formula  symmetry  system  method  remark  surface energy γ [J/m²]  measured
Ta2Co  I4/mcm  (101) surface, 7.7 Å film  PET-MAD-S 1.6 (machine-learned potential)  -  3.0  -
rutile-type ruthenium dioxide(100) surface  -  11.2 Å slab  WC  doubtful: it includes the strain energy of another functional's geometry  1.6  -
Nb2CoCuSn2(11-20) surface  P3m1  8.7 Å slab  PET-OMat-S (machine-learned potential)  -  1.3  -
ordered CdS0.5Se0.5(11-20) surface  R3m  6.3 Å slab  MACE-MPA-0 (machine-learned potential)  -  0.3  -
anatase-type zirconia(110) surface  -  4.2 Å slab  RPBE  doubtful: it includes the strain energy of another functional's geometry  1.5  ZrO2 (amorphous): mean surface energy = 0.7 J/m² (surface enthalpy, derived from calorimetric data)
Ta2NbC2Si(110) surface  I4mm  4.4 Å slab  PET-OMat-S (machine-learned potential)  -  1.7  -
WMo5  P2/m  (100) surface, 10.8 Å film  LDA  doubtful: it includes the strain energy of another functional's geometry  3.6  -
CsCl-type LiAg(110) surface  Pm-3m  8.9 Å slab  PW91  doubtful: it includes the strain energy of another functional's geometry  0.6  -
SnO2 (tin dioxide)  P3221  (0001) face, 12.5 Å slab  GGA-PBEsol  -  0.4  -
beta-FeB  Pnma  (001) surface, 8.0 Å film  SevenNet-0 (machine-learned potential)  -  2.4  -
fluorite calcium fluoride(111) surface  -  9.2 Å slab  LDA  -  0.6  surface energy = 0.45 J/m² (fluorite, single crystal, (111) face, cleavage)
K2AgTaS4(010) surface  Fddd  6.8 Å slab  GGA-PBE  -  0.1  -
LiPd2Cu(110) surface  Fm-3m  8.5 Å slab  LDA  doubtful: it includes the strain energy of another functional's geometry  1.6  -
bcc iron(001) surface  Im-3m  5.6 Å slab  GGA-PBEsol  -  3.0  Fe (Im-3m): mean surface energy = 2.1 J/m² (generally measured just below the melting point)
GaNb4Se8(001) surface  F-43m  15.5 Å slab  GGA-PBEsol  -  0.4  -
NbMo2(100) surface  Fmmm  6.4 Å slab  PET-OMAD-S (machine-learned potential)  -  3.3  -
fcc iridium(001) surface  Fm-3m  3.8 Å slab  GGA-PBEsol  -  3.3  -
PbSiC2(11-20) surface  P3m1  3.4 Å slab  LDA  -  1.2  -
Mg3Sn  Pm-3m  (111) surface, 7.7 Å film  GGA-PBEsol  -  0.6  -
maslovite (PtBiTe)  -  (001) face, 13.5 Å slab  MACE-MPA-0 (machine-learned potential)  -  0.4  -
AgO (silver(II) oxide)  P42/mmc  (101) face, 11.1 Å slab  r²SCAN+D3(BJ)  doubtful: it includes the strain energy of another functional's geometry  0.8  -
rock salt magnesium oxide(110) surface  -  4.5 Å slab  LAK  doubtful: it includes the strain energy of another functional's geometry  2.6  MgO (Fm-3m): mean surface energy = 1.2 J/m² (298 K)
ordered Cd0.8Zn0.2Te(11-20) surface  R3m  9.1 Å slab  optB88-vdW  doubtful: it includes the strain energy of another functional's geometry  0.3  -
α-NbPd3(100) surface  -  5.9 Å slab  SevenNet-0 (machine-learned potential)  -  1.6  -
ordered Sn0.75Si0.25(110) surface  I-42d  11.2 Å slab  GGA-PBEsol  -  0.5  -
ordered Ba0.5Sr0.5O(110) surface  P4/mmm  5.4 Å slab  revPBE  -  0.4  -
fluorite-type cobalt disilicide(111) surface  Fm-3m  9.3 Å slab  LDA  doubtful: it includes the strain energy of another functional's geometry  1.9  -
Co2PtNiAl4(110) surface  P4/mmm  4.0 Å slab  GGA-PBEsol  -  2.1  -
zinc blende ZnS(110) surface  -  11.4 Å slab  PET-OMat-S (machine-learned potential)  -  0.4  -
ordered NiGe0.5Si0.5(100) surface  P21  9.2 Å slab  r²SCAN  -  0.6  -
PdSeS(001) surface  P21/c  11.3 Å slab  PW91  doubtful: it includes the strain energy of another functional's geometry  0.6  -
ScIn3Te4(100) surface  I-42m  4.1 Å slab  LDA  -  0.3  -